H occupying a subsurface interstitial site under ferromagnetic Ni(111) (H adlayer at 10.5 at./nm² (5 at./cell), most weakly held atom buried at its energetically preferred site 2.15–4.3 Å down, rest of the layer still on the surface) was studied in r²SCAN+rVV10 on rescaled rev-vdW-DF2 geometries (remark: the same calculation in rev-vdW-DF2 missed its lab check on pure metals), where its E$_{rel}$ with respect to H_ads equals 0.70 eV. Within RPBE on rescaled rev-vdW-DF2 geometries, interstitial hydrogen just below the ruthenium (10$\bar{1}$1) surface (10 H adatoms per cell (15.1 nm⁻²), the most weakly bound one moved to its preferred subsurface site no deeper than 2.15 Å while the rest remain adsorbed) (remark: the same calculation in rev-vdW-DF2 missed its lab check on pure metals) is found to have an E$_{rel}$ with respect to H_ads of 0.79 eV.